| Compound | Case | Method | Remark | Result |
|---|---|---|---|---|
| the reaction SiClCH3* → SiCH3* + Cl* on Ru(0001) | - | rev-vdW-DF2 | this method missed its lab check | reaction barrier measured from the adsorbed reactant 0.04 eV |
| acac transfer from adsorbed Al(acac)(CH3) to the Al/Ni-terminated NiAl(110) surface to leave adsorbed Al(CH3) | acac: acetylacetonate | rev-vdW-DF2 | this method missed its lab check; DFT didn't follow the whole path | reaction barrier measured from the adsorbed reactant 0.96 eV |
| the reaction MoO2Br* → MoO2* + Br* on Mo(111) | - | r2SCAN+rVV10//rev-vdW-DF2 | the same calculation in rev-vdW-DF2 missed its lab check | reaction barrier measured from the adsorbed reactant 0.26 eV |
| decomposition of CHNH* to CH* + NH* on the Si-terminated (10-11) facet of hexagonal-phase MoSi2 | - | RPBE//rev-vdW-DF2 | the barrier may be too low, as DFT didn't follow the whole path | reaction barrier measured from the adsorbed reactant 1.16 eV |
| SiF2CH3* fragmentation step giving CH3* + SiF2* on a NiSi(111) slab with an Ni/Si mixed termination | - | RPBE//rev-vdW-DF2 | a stray imaginary mode, so a lower structure may lie near | reaction barrier measured from the adsorbed reactant 1.07 eV |
| SiHCl3* ⟶ SiCl3* + H* at the Si-terminated (011) facet of PtSi (lattice constants b < a < c) | - | rev-vdW-DF2 | this method missed its lab check | reaction barrier measured from the adsorbed reactant 0.31 eV; E_TS − E(gas-phase reactant) -0.07 eV |
| the reaction Ir(CH2CHCH2)2* → Ir(CH2CHCH2)* + CH2CHCH2* on Ir(111) | - | RPBE//rev-vdW-DF2 | the saddle is mainly another motion than the bond's breaking | reaction barrier measured from the adsorbed reactant 0.72 eV |
| Al(CH2CHCH2)(C2H5)2* fragmentation step giving Al(CH2CHCH2)(C2H5)* + C2H5* on an IrAl(110) slab with an Al/Ir mixed termination | - | r2SCAN+rVV10//rev-vdW-DF2 | the same calculation in rev-vdW-DF2 missed its lab check | reaction barrier measured from the adsorbed reactant 0.14 eV; E_TS − E(gas-phase reactant) -3.24 eV |